compound	space group	case	theory	E_vac − E_CBM [eV]
ordered GaP0.8Sb0.2	Imm2	(100)-oriented surface, 8.0 Å film	PBE	3.98